RuO2 in P42/mnm, rutile structure, shear on the (010) plane in the [001] direction, remaining stresses relaxed to zero by DFT-r2SCAN -> initial shear modulus 123 GPa